N12-SX predicts that the (110) surface plane of MgVO3 (Cmcm) (thickness t = 14.0 Å) has an EA of 2.14 eV. HSEsol predicts that the (010) surface plane of BeZnS2 (Pmc21) (thickness t = 18.8 Å) has an EA of 2.48 eV. DFT-PBEsol gives the (11-20) surface plane of Zn3S2Se (P3m1) (thickness t = 3.9 Å) an EA of 3.27 eV. DFT-PBEsol predicts that the (11-20) surface plane of RbNaTeBr6 (P312) (thickness t = 14.7 Å) has an EA of 4.73 eV. HISS predicts that the (001) surface plane of CdAs2 (P41212) (thickness t = 15.4 Å) has an EA of 3.12 eV. HSE12 predicts that the (100) surface plane of AgCl (P42/mnm) (thickness t = 14.1 Å) has an EA of 4.24 eV. When AgCl (Fm-3m) is measured, the electron affinity is 3 eV. DFT-r2SCAN predicts that the (110) surface plane of BaCa3Ge2 (Pmc21) (thickness t = 8.6 Å) has an EA of 2.01 eV. vdW-DF-cx gives the (001) surface plane of VSnS4 (P21/c) (thickness t = 6.2 Å) an EA of 4.73 eV. HISS+SOC gives the (010) surface plane of Cd4S3Te (Cm) (thickness t = 6.4 Å) an EA of 3.54 eV. r2SCAN+D3(BJ)-ATM predicts that the (101) surface plane of anatase (TiO2) (thickness t = 14.0 Å) has an EA of 4.98 eV. As measured, TiO2 (anatase, I41/amd) has an electron affinity of 3.9 eV. r2SCAN+D3(BJ) gives a sheet of CdAt2 (R-3m) (1 layer) an EA of 3.68 eV. HSEsol predicts that a 2D slab of SnSSe (C2/m) (1 ML) has an EA of 5.16 eV. DFT-r2SCAN predicts that the (110) surface plane of Tl2Pb2Se3 (C2/m) (thickness t = 8.2 Å) has an EA of 3.30 eV. AM05 predicts that the (001) surface plane of Mg2C3 (Pnnm) (thickness t = 9.3 Å) has an EA of 2.22 eV. SOGGA predicts that the (11-20) surface plane of In3Ga2As2Sb3 (R3m) (thickness t = 8.8 Å) has an EA of 3.89 eV. DFT-r2SCAN gives the (100) surface of LiBaBi (P4/nmm) (12.4 Å film) an EA of 1.86 eV. HISS predicts that the (110) surface plane of NaBH3 (P-1) (thickness t = 11.2 Å) has an EA of 0.61 eV. vdW-DF2 predicts that the (110) surface plane of CaV3O8 (C2/m) (thickness t = 14.0 Å) has an EA of 5.20 eV. DFT-HSE06 gives the (100) surface plane of K2AgVSe4 (Fddd) (thickness t = 4.4 Å) an EA of 3.67 eV. HISS gives a 2D slab of AsSeCl (P63mc) (2 layers thick) (remark: doubtful) an EA of 6.60 eV. DFT-HSE06 gives the (11-20) surface plane of BaAlSnH (P3m1) (thickness t = 11.4 Å) an EA of 3.22 eV. DFT-r2SCAN gives the (11-20) surface plane of In4AlN2As3 (R3m) (thickness t = 3.9 Å) an EA of 3.47 eV. DFT-HSE06 gives the (001) surface of SrAuP (P213) (13.1 Å film) an EA of 3.44 eV. r2SCAN-L predicts that the S_Se defect (6-fold site) in a sheet of Bi2Se2Te (substituted fraction x = 1/14) (remark: doubtful) has an EA of 4.46 eV. DFT-HSE06 predicts that the (100) surface plane of CdHg2STe2 (Cmc21) (thickness t = 13.3 Å) has an EA of 4.28 eV. DFT-r2SCAN gives the (010) surface plane of Cs4IrO4 (C2/m) (thickness t = 10.0 Å) an EA of 2.41 eV. DFT-PBEsol gives the (100) surface plane of Li2HgSiSe4 (I-42m) (thickness t = 14.3 Å) an EA of 4.11 eV. DFT-r2SCAN gives the (010) surface of In2AlBSb4 (Cm) (8.6 Å film) an EA of 4.11 eV. DFT-HSE06 gives the (010) surface plane of InAl4P2As3 (Cm) (thickness t = 8.0 Å) an EA of 3.99 eV. DFT-PBEsol predicts that the (010) surface plane of Ga3AlP3As (Pmm2) (thickness t = 9.7 Å) has an EA of 4.51 eV. AM05 predicts that the (010) surface plane of Y2Te3 (Fddd) (thickness t = 12.1 Å) has an EA of 4.03 eV. DFT-HSE06 gives a 2D slab of PtS2 an EA of 4.24 eV.